First-principles data

Within HSE06, interstitial C near the interface of nitrided SiO2 on the polar faces of 4H-SiC (1.8 Å into the amorphous SiO2 from interface 1, the Si face, (0001), of 4H-SiC against nitrided SiO2, bonded to 1 C + 1 H at charge +2, bonded to 1 C + 2 Si at charge -2) (remark: one site in one model; the defect moves or rebonds away from this site; this method missed its lab check) is found to have an isotropic C-13 hyperfine parameter of the atom with the largest spin population, charge +1 of 241.1 MHz.